Task: estimate the DFT (r2SCAN) result for a Zn atom (bonded to 5 O; 3.47 Å from the defect) at interstitial H (charge -1; as a hydroxyl; nearest metals Zn at 2.5 Å, Zn at 2.6 Å, In at 2.6 Å, In at 2.8 Å and Ga at 2.9 Å) in amorphous InGaZnO4 (remark: such values missed their lab check; a learned potential made the glass; metals trap two of the electrons, and in HSE06 such forms are almost never as stable as charge +1; includes a lasting rearrangement of the glass).
Answer: zinc-67 quadrupolar coupling C_Q 18.0 MHz and asymmetry ηQ of the quadrupole coupling tensor 0.67